Calculated properties

formula  symmetry  case  functional  remark  result
m-hafnia  -  technetium atom occupying a hafnium lattice site, charge +1, spin 1, about C1 symmetry, nucleus: Hf with 7 O at 2.03 to 2.24 Å, 3.41 Å from the atom with the most spin  DD-PBE0 on HSE06 geometries  -  net unpaired spin inside the atomic Voronoi polyhedron 0.004 electrons
4H-silicon carbide  #186  Mo_{i} center, 4H polytype, charge +1, spin 1/2, about C3v symmetry, nucleus: Si with 4 C at 1.88 to 1.89 Å, 3.67 Å from the atom with the most spin, mean of 3 alike  hybrid DFT (HSE06)  -  net unpaired spin inside the atomic Voronoi polyhedron 0.005 electrons; site-projected net spin of s character (PAW sphere) 0.001 electrons; p-orbital spin population in the atom's PAW sphere 0.003 electrons
diamond cubic Si  Fd-3m  Au on Si's site next to interstitial Na, charge -1, spin 1/2, about C1 symmetry, nucleus: Si with 4 Si at 2.35 to 2.36 Å, 5.89 Å from the atom with the most spin  DD-PBE0 on HSE06 geometries  -  net unpaired spin inside the atomic Voronoi polyhedron 0.035 electrons
HfSiO4  I41/amd  vacancy of Si, charge +2, spin 2, about Cs symmetry, nucleus: Hf with 8 O at 2.06 to 2.30 Å, 4.68 Å from the atom with the most spin  r2SCAN on HSE06 geometries  a lower, rearranged state exists; the state is in doubt  net unpaired spin inside the atomic Voronoi polyhedron -0.018 electrons
monoclinic ZrO2  P21/c  La on Zr's site next to La on Zr's site, charge -1, spin 1/2, about C1 symmetry, nucleus: O with 3 Zr at 2.06 to 2.15 Å, 2.56 Å from the atom with the most spin  r2SCAN on HSE06 geometries  this charge is never the stable one  net unpaired spin inside the atomic Voronoi polyhedron 0.081 electrons